Calculated properties

Sn₂CdZnLa₃ (Imm2, orthorhombic) was studied in MACE-MPA-0 (machine-learned potential) (remark: doubtful: the cell and its end members may not have kept one structure), where its energy of mixing from La3Zn2Sn2 and La3Cd2Sn2 in the Immm structure equals 0.280 meV/atom.